First-principles data

Within DFT (PBEsol), AgRu (P-6m2) is found to have a density of states within about 0.2 eV of the Fermi level of 1.362 states/eV per atom and a mean Fermi velocity of 3.367 10⁵ m/s.

Zn2InAs (P63/mmc) (at 2 GPa) was studied in DFT (PBEsol), where its density of states within about 0.2 eV of the Fermi level equals 0.387 states/eV per atom.